Computed values

Crystal	Space group	Case	Theory	Remark	Result
tetragonal Ti$_{3}$Ir$_{4}$In	P4/mmm, #123	Pb-for-In substitution, substituted fraction x = 1/4	HSE06 hybrid DFT	-	DOS within ~0.4 eV of E$_{F}$ 0.384 states/eV per atom
(001) monoclinic MgRuO$_{4}$ surface	P2/c, #13	5.0 Å slab	HSE06 hybrid DFT	-	IP 6.88 eV
Ba2ScO4	I4/mmm	(100) surface, 10.3 Å film	HSE06 hybrid DFT	-	WF 5.00 eV
tetragonal Ba$_{2}$CoAgN	P4/mmm, #123	neutral Ag vacancy, periodic cell with 30 atoms	r2SCAN meta-GGA	-	mean outward displacement of first-shell atoms from the defect site -0.019 Å; maximum host-atom displacement Δr$_{max}$ 0.070 Å
(010) orthorhombic PdAu$_{4}$Al surface	Amm2, #38	4.0 Å slab	HISS+SOC	doubtful: it includes the strain energy of another functional's geometry	specific surface energy 1.21 J/m^2
tetragonal Y$_{5}$AsSb$_{4}$	I4/mmm, #139	-	DFT-LDA	-	calculated E$_{g}$ 0.00 eV
BeCd4Te5	I-4	Au substituting for Cd, 1 in 12	HSE06 hybrid DFT	doubtful: it includes the strain energy of another functional's geometry	ΔE$_{sub}$ 1.91 eV
MgZr3N4	I4/mmm	(100) surface, 11.3 Å film	DFT (PBEsol)	-	DOS within ~0.2 eV of E$_{F}$ 0.264 states/eV per atom
trigonal Al$_{4}$As$_{3}$Sb	P3m1, #156	neutral antisite As on the Sb sublattice (site 2 of 2), periodic cell with 64 atoms	r2SCAN meta-GGA	-	mean outward displacement of first-shell atoms from the defect site -0.134 Å; maximum host-atom displacement Δr$_{max}$ 0.192 Å
Sn4SO7	R3	-	r2SCAN meta-GGA	-	hole effective mass (harmonic mean over directions) 2.363 m₀; optical transition energy (median) 7.061 eV; energy of mixing ΔE$_{mix}$ (reference states: SnO$_{2}$ and SnS$_{2}$, both in space group Pa-3) 147.7 meV per atom
orthorhombic Gd$_{2}$BiO$_{2}$	Fmmm, #69	-	HSE06 hybrid DFT	-	maximum spin magnetic moment on a single atom 6.851 μ_B
(010) triclinic Pd$_{13}$Si$_{2}$ surface	P-1, #2	12.0 Å slab	r2SCAN meta-GGA	-	DOS within ~0.2 eV of E$_{F}$ 0.676 states/eV per atom